Simulation summary

Compound & Symmetry & Method & Result \\
\hline
KMnCl$_{3}$ & Pnma & r2SCAN+U & mean Bader charge on potassium atoms 0.87 e; mean Bader charge on manganese atoms 1.46 e; mean Bader charge on chlorine atoms -0.77 e \\
Pd2P2O7 & C2/m & r2SCAN & mean Bader charge on palladium atoms 1.08 e; mean Bader charge on phosphorus atoms 3.89 e; mean Bader charge on oxygen atoms -1.42 e \\